Computed values

crystal; symmetry; case; measured; theory; remark; E_form [eV]
Ga4Te2SeS; #156; neutral H interstitial (H_{i}), 32-atom cell, μi = μi(pure element); -; PBE+D3; doubtful: it includes the strain energy of another functional's geometry; 1.24
WMoN2; #64; neutral N vacancy defect (Vac_{N}) (next to 4 Mo and 2 W), 32-atom cell, μi = μi(pure element); -; PBE; -; 1.60
hcp Mg; P63/mmc; neutral Mg vacancy, 36-atom cell, from the pure elements; Mg (hcp, P63/mmc): vacancy formation energy = 0.81 eV; PBE; doubtful; 0.84
NbSe2; -; neutral Se vacancy defect (Vac_{Se}) in a sheet, Se-rich environment, 36 atoms per supercell; -; LDA; -; 1.96